Simulation summary

- rhombohedral Y2FeCo in R3m: r²SCAN+SOC orbital moments (spins along c, Fe) 0.027 μB, orbital moments (spins along c, Co) 0.019 μB, orbital moments (spins along a, Fe) 0.038 μB
- tetragonal YCo2Ge2 in I4/mmm: r²SCAN+SOC orbital moments (spins along [1 −1 0], Co) 0.058 μB, orbital moments (spins along [110], Co) 0.039 μB
- monoclinic Eu(SCN)2 in C2/c: r²SCAN+SOC orbital moments (spins along [103], Eu) -0.026 μB, orbital moments (spins along b, Eu) -0.026 μB
- tetragonal Mg4TiIn5 in P4/mmm: r²SCAN+SOC orbital moments (spins along b, Ti) -0.040 μB, orbital moments (spins along c, Ti) -0.022 μB
- V3Ru2Rh in P4/mmm: r²SCAN+SOC orbital moments (spins along c, Ru) 0.016 μB, orbital moments (spins along c, Rh) 0.005 μB, orbital moments (spins along a, Ru) 0.018 μB, orbital moments (spins along a, Rh) -0.001 μB
- MnPt3Zn2 in P4/mmm: r²SCAN+SOC orbital moments (spins along c, Mn) 0.031 μB, orbital moments (spins along a, Mn) 0.025 μB
- tetragonal TaV2Co5 in I4/mmm: r²SCAN+SOC orbital moments (spins along c, Ta) 0.035 μB, orbital moments (spins along a, Ta) 0.043 μB
- MnC12N4H8Se2Cl2 in P-1: r²SCAN+SOC orbital moments (spins along [−0.70 0.22 1], Mn) 0.004 μB, orbital moments (spins along [−0.13 1 −0.30], Mn) 0.003 μB
- Fe2Ni3Ir in P21/m: r²SCAN+SOC orbital moments (spins along [1 0 0.57], Ir) 0.108 μB, orbital moments (spins along b, Ir) 0.094 μB
- tetragonal Mn2Pd9Zn in P4/mmm: r²SCAN+SOC orbital moments (spins along c, Mn) 0.013 μB, orbital moments (spins along a, Mn) 0.014 μB
- Mg3CrRh4 in P4/mmm: r²SCAN+SOC orbital moments (spins along c, Cr) 0.006 μB, orbital moments (spins along a, Cr) 0.004 μB
- SrRu2O6 in P63/mcm: r²SCAN+SOC orbital moments (spins along c, Ru) -0.010 μB, orbital moments (spins along a, Ru) -0.013 μB
- FeRh7 in Fm-3m: r²SCAN+SOC orbital moments (spins along c, Fe) 0.057 μB, orbital moments (spins along a, Fe) 0.063 μB
- rhombohedral CrWF6 in R-3: r²SCAN+SOC orbital moments (spins along [0.07 0.10 1], Cr) -0.015 μB, orbital moments (spins along [0.07 0.10 1], W) -0.246 μB, orbital moments (spins along [0.07 0.10 1], F) 0.003 μB, orbital moments (spins along [0.88 1 −0.01], Cr) -0.015 μB, orbital moments (spins along [0.88 1 −0.01], W) -0.257 μB, orbital moments (spins along [0.88 1 −0.01], F) 0.003 μB
- tetragonal CsLiMnSe2 in I-4m2: r²SCAN+SOC orbital moments (spins along c, Mn) 0.019 μB, orbital moments (spins along [1 −1 0], Mn) 0.015 μB
- Ti2Nb2Co in I4/mmm: r²SCAN+SOC orbital moments (spins along c, Ti) -0.013 μB, orbital moments (spins along a, Ti) -0.014 μB
- trigonal RbK2GdV2O8 in P-3m1: r²SCAN+SOC orbital moments (spins along c, Gd) 0.016 μB, orbital moments (spins along a, Gd) 0.016 μB
- antiperovskite Mn3PdN in Pm-3m: r²SCAN+SOC orbital moments (spins along c, Mn) 0.008 μB, orbital moments (spins along a, Mn) 0.006 μB
- Zr2Mn3Ni in R-3m: r²SCAN+SOC orbital moments (spins along c, Zr) -0.021 μB, orbital moments (spins along c, Mn) 0.006 μB, orbital moments (spins along a, Zr) -0.026 μB, orbital moments (spins along a, Mn) 0.007 μB
- tetragonal ScHfFeCo in P4mm: r²SCAN+SOC orbital moments (spins along c, Sc) 0.002 μB
- monoclinic CrMnZn2 in Pm: r²SCAN+SOC orbital moments (spins along [102], Cr) -0.016 μB, orbital moments (spins along [102], Mn) 0.009 μB, orbital moments (spins along b, Cr) -0.016 μB, orbital moments (spins along b, Mn) 0.008 μB
- Ti3NbIn in Cmcm: r²SCAN+SOC orbital moments (spins along a, In) -0.003 μB, orbital moments (spins along c, In) -0.002 μB
- Ni3Pd2Pt3 in Pmmm: r²SCAN+SOC orbital moments (spins along c, Pd) 0.015 μB, orbital moments (spins along b, Pd) 0.002 μB
- rhombohedral K2CaMnBr6 in R-3: r²SCAN+SOC orbital moments (spins along c, Mn) 0.012 μB, orbital moments (spins along a, Mn) 0.012 μB
- tetragonal MgCo2Si in P4/mmm: r²SCAN+SOC orbital moments (spins along c, Co) 0.019 μB, orbital moments (spins along a, Co) 0.032 μB
- tetragonal ScFe4Zn8 in I4/mmm: r²SCAN+SOC orbital moments (spins along c, Fe) 0.055 μB, orbital moments (spins along a, Fe) 0.057 μB
- tetragonal Mn2CoGe in P4/mmm: r²SCAN+SOC orbital moments (spins along c, Mn) 0.013 μB, orbital moments (spins along a, Mn) 0.015 μB
- tetragonal CaEuH2Cl2 in P4mm: r²SCAN+SOC orbital moments (spins along c, Eu) -0.036 μB, orbital moments (spins along a, Eu) -0.024 μB
- ScFe2B2C in I4/mmm: r²SCAN+SOC orbital moments (spins along c, Fe) 0.037 μB, orbital moments (spins along a, Fe) 0.042 μB
- tetragonal Cs3MnI5 in I4/mcm: r²SCAN+SOC orbital moments (spins along c, Mn) 0.027 μB, orbital moments (spins along a, Mn) 0.029 μB
- hexagonal CrN in P63/mmc: r²SCAN+SOC orbital moments (spins along c, Cr) -0.018 μB
- tetragonal Hf2FeCoIr2Al2 in P-4m2: r²SCAN+SOC orbital moments (spins along c, Co) 0.038 μB, orbital moments (spins along a, Co) 0.037 μB